First-principles data

At the HSE06 ΔSCF on r2SCAN geometries level, B in an interstitial position in alpha-quartz silica (charge -1, atom: B with 1 O at 1.31 Å and 2 Si at 1.96 to 1.98 Å, part of the defect) (remark: such values missed their lab check, which had only other elements) shows a B 1s XPS chemical shift vs. B on the Si site (q = -1) of -3.17 eV. At the r2SCAN+rVV10 level, a free-standing (011) slab of polar orthorhombic (Pca21) ZrO₂ with 7 cation layers (bulk polarization along c, pristine surfaces) (remark: not checked against measurements; includes the effect of the field from its faces' net charge; it may have no barrier to the lower form; only metastable) shows a half the slab's total excess 2D stress along the 5.27 Å lattice vector (tensile positive) of -1.03 N/m, an excess stress per surface transverse to the 5.27 Å cell edge (positive values tensile) of 2.67 N/m and an absolute in-plane excess shear stress per surface parallel to the 5.27 Å cell edge of 1.47 N/m. According to DFT (PBEsol), wurtzite GaN with In on 16.7% of the cation sites (stress-free, one quasi-random Ga40In8N48 cell, uniform polarization reversal through the layered hexagonal structure) (remark: not checked against measurements) has a polarisation switching barrier of 439.3 meV per formula unit, an energy of the switched state referenced to the as-built state, dopants staying on the same sites of 0.1 meV per formula unit and a spontaneous polarisation along c, taken as half the switched charge of 128.6 μC/cm2. At the r2SCAN+rVV10//rev-vdW-DF2 level, CH₂C(CH)O* + O* → CH₂C(C)O* + OH* on Ru(101̄1) (remark: the same calculation in rev-vdW-DF2 missed its lab check) shows an activation energy Ea (reference: reactants adsorbed separately) of 1.44 eV.